1. ordered CuCl0.75Br0.25 in No. 156: DFT (PBEsol) computed maximum gap around the Fermi energy 0.521 eV, computed HOMO-LUMO energy gap ΔE_HL 0.521 eV